r²SCAN+rVV10 + transition-state theory with a kT/h prefactor gives oxygen vacancy (V_O) in the vicinity of the SiO2/Si(110) interface (5.0 Å into the amorphous SiO2 from interface 1, total charge 0, reaction: Si-Si + H2 → Si-H + H-Si) (remark: one path at one site in one model; not checked against measurements) a log10 of the zero-point-corrected forward rate per second (at 125 °C) of -13.3, a log10 of the zero-point-corrected forward rate per second (at 400 °C) of -2.4, a log10 of the zero-point-corrected reverse rate per second (at 125 °C) of -17.9 and a log10 of the zero-point-corrected reverse rate per second (at 400 °C) of -5.1. HSE06 + transition-state theory with a kT/h prefactor gives a Ge dangling bond (backed by two Si and one Ge) near the interface of SiO2 on relaxed Si0.5Ge0.5(001) (0.5 Å into the Si0.5Ge0.5 from interface 2, total charge +1, reaction: Ge-H + H in a bond of the channel → bare Ge + H2) (remark: one path at one site in one model; the reactants have a lower arrangement; this method missed its lab check) a log10 of the zero-point-corrected forward rate per second (at 125 °C) of -3.4 and a log10 of the zero-point-corrected forward rate per second (at 400 °C) of 3.5.